Calculated properties

With r2SCAN, we obtain for LiAgO [I4/mmm] an atomic volume of 13.2 Å^3/atom. Calculations on As4P3I3 [No. 8] with PET-OMat-S+D3(BJ) (machine-learned potential) yield a lowest optical phonon frequency at Γ (imaginary shown as negative) of 40.17 cm⁻¹. Calculations on HgAg2SiTe4 [No. 121] with LDA (remark: doubtful) yield a Hill shear modulus of 15.28 GPa, a Hill Young's modulus E_H of 41.91 GPa, an elastic constant C11 of 66.48 GPa, an elastic constant C12 of 47.96 GPa, an elastic constant C13 of 48.38 GPa and an elastic constant C33 of 65.40 GPa. Calculations on Ta3MnLi2O8 [No. 160] with PBEsol yield a magnetic moment per atom of 0.31 μ_B/atom. Calculations on InScN2 [No. 115] with LDA yield an excess enthalpy over a mechanical mixture of F-43m ScN and F-43m InN of 1.858 meV/atom. With r2SCAN, we obtain for neutral Mg on the Ca site (Mg_Ca) in CdMgCa2N2I2 [No. 35] (32-atom cell) a calculated largest eigenvalue gap in the neighborhood of the Fermi level of 0.994 eV and a calculated E_gap (HOMO-LUMO) of 0.994 eV. Calculations on AlIn2As3 [No. 156] with PW91 yield a calculated E_gap (HOMO-LUMO) of 0.034 eV. With MACE-MPA-0 (machine-learned potential), we obtain for ZnGeHfSnO6 [No. 146] a ΔH_f of -2.07 eV atom⁻¹.